Calculated properties

## anti-CdI2-type Ta2C
N12 results
DOS near E_F (about ±0.4 eV): 0.291 states/eV per atom

## B4 Ta3 (space group No. 71), In_Ta defect (7-fold site), 6.67% In-doped
HSE06 hybrid DFT results
DOS near E_F (about ±0.4 eV): 0.206 states/eV per atom

## Al2 Au2 Sr1 (space group No. 129), neutral Va_Sr defect, simulation box of 40 atoms
HSE06 hybrid DFT results
DOS near E_F (about ±0.4 eV): 0.418 states/eV per atom

## Co5 Fe4 (space group No. 139)
DFT (PBEsol) results
DOS near E_F (about ±0.4 eV): 0.927 states/eV per atom
spin polarisation of the electronic states near the Fermi level: -61.31 %
highest spin moment of any atom: 2.634 Bohr magnetons

## Hf3IrAl3Si2 (space group P31m)
HSE06 hybrid DFT results
DOS near E_F (about ±0.4 eV): 0.450 states/eV per atom

## Ag1 Al4 Cu15 (space group No. 123)
SCAN+rVV10 results
DOS near E_F (about ±0.4 eV): 0.299 states/eV per atom

## In3B3P5As (space group P3m1), Cd substituting for In (site 2 of 3), 1 in 9
HSE12s results
DOS near E_F (about ±0.4 eV): 0.084 states/eV per atom

## Sc4Ga3Si (space group Pmm2), In substituting for Si, 1 in 4
r2SCAN+SOC results
DOS near E_F (about ±0.4 eV): 0.681 states/eV per atom

## Ga1 In1 Sc6 (space group No. 123), Li_Ga defect, 1 out of 4
r2SCAN meta-GGA results
DOS near E_F (about ±0.4 eV): 1.355 states/eV per atom

## Ti2Ir2Au (space group P4/mbm)
HISS results
DOS near E_F (about ±0.4 eV): 0.405 states/eV per atom

## Ca6 Mg2 N1 (space group No. 225), neutral Ca_i defect, simulation box of 36 atoms
HSE06 hybrid DFT results
DOS near E_F (about ±0.4 eV): 0.611 states/eV per atom

## Li5 Lu1 (space group No. 12)
HSE06 hybrid DFT results
DOS near E_F (about ±0.4 eV): 0.525 states/eV per atom

## Ag1 Au1 In4 Yb2 (space group No. 38)
r2SCAN meta-GGA results
remark: doubtful: two programs disagree under PBEsol
DOS near E_F (about ±0.4 eV): 3.381 states/eV per atom

## Al4 Ir5 Mo1 (space group No. 123)
HSE03 results
remark: doubtful
DOS near E_F (about ±0.4 eV): 0.206 states/eV per atom

## MgLaNi4 (space group F-43m)
DFT (PBEsol) results
DOS near E_F (about ±0.4 eV): 0.862 states/eV per atom

## Al2 Ge1 Sn1 Sr3 (space group No. 44), neutral Ge_Al defect (next to 1 Al and 2 Ge), simulation box of 35 atoms
DFT (PBEsol) results
DOS near E_F (about ±0.4 eV): 0.377 states/eV per atom

## Ag3 Al4 Zn4 (space group No. 2)
r2SCAN+rVV10 results
DOS near E_F (about ±0.4 eV): 0.286 states/eV per atom

## Hf2Ti2GeSi7 (space group C2), Al substituting for Ge, 1 in 4
DFT (PBEsol) results
DOS near E_F (about ±0.4 eV): 0.353 states/eV per atom

## Sc3FeIn3Ge2 (space group P31m), neutral In-on-Sc antisite, 27-atom cell
HSE06 hybrid DFT results
DOS near E_F (about ±0.4 eV): 0.214 states/eV per atom

## Al8 Pd1 Ti2 (space group No. 123), Mg_Ti defect, 1 out of 8
HSE06 hybrid DFT results
DOS near E_F (about ±0.4 eV): 0.349 states/eV per atom

## Ca3 Ni8 Pt1 (space group No. 166)
DFT (PBEsol) results
remark: doubtful: it relaxed to a cell whose proportions differ from the given one's by over 8%
DOS near E_F (about ±0.4 eV): 1.080 states/eV per atom
spin polarisation of the electronic states near the Fermi level: -25.64 %
highest spin moment of any atom: 0.381 Bohr magnetons

## Ca2 In1 Zn2 (space group No. 127), neutral Va_Ca defect, simulation box of 30 atoms
DFT (PBEsol) results
DOS near E_F (about ±0.4 eV): 0.574 states/eV per atom

## Ba2 Bi1 O6 Sn1 (space group No. 225)
HSE06 hybrid DFT results
DOS near E_F (about ±0.4 eV): 0.088 states/eV per atom

## Co3 Cu3 Te8 (space group No. 166), neutral Cu_Te defect (next to 2 Co and 2 Cu), simulation box of 28 atoms
r2SCAN meta-GGA results
DOS near E_F (about ±0.4 eV): 0.424 states/eV per atom

## Ca3 Ga1 O1 (space group No. 221), In_Ga defect, 1 out of 8
DFT (PBEsol) results
DOS near E_F (about ±0.4 eV): 0.563 states/eV per atom

## Ag1 Ca2 Cd1 (space group No. 123)
r2SCAN+SOC results
DOS near E_F (about ±0.4 eV): 0.672 states/eV per atom

## Ba3 Mg1 Se8 Y3 (space group No. 166)
DFT (PBEsol) results
DOS near E_F (about ±0.4 eV): 0.208 states/eV per atom

## Mg1 Sc2 Zr1 (space group No. 123)
OFR2 results
DOS near E_F (about ±0.4 eV): 1.078 states/eV per atom

## Al3 Ca3 Ge2 Zn1 (space group No. 189), neutral Zn_Ge defect, simulation box of 27 atoms
HSE12s+SOC results
DOS near E_F (about ±0.4 eV): 0.275 states/eV per atom

## Mo1 Ni1 Ru2 (space group No. 123), Zn_Ni defect, 1 out of 8
DFT (PBEsol) results
DOS near E_F (about ±0.4 eV): 0.878 states/eV per atom

## Ca1 P2 Rh2 (space group No. 139), Au_Rh defect, 1 out of 10
DFT-LDA results
DOS near E_F (about ±0.4 eV): 0.510 states/eV per atom

## Se12 Ta7 (space group No. 12)
r2SCAN+SOC results
DOS near E_F (about ±0.4 eV): 0.448 states/eV per atom